Computed values

At the PBEsol level, indium tin bismuth antimonide (In₂Sn₂BiSb) (No. 115) (remark: doubtful: the cell and its end members may not have kept one structure) shows a formation energy referenced to the F-43m phases of InSnBi and InSnSb of -1.047 meV/atom.